rutile TiO2/SnO2 (101) superlattice, 2 and 1 cation planes in turn, stress-free, space group P21/c by DD-PBE0 on r2SCAN+rVV10 geometries (remark: not checked against measurements; the rutile cell can't hold a distortion that may lower it) → calculated bandgap 3.76 eV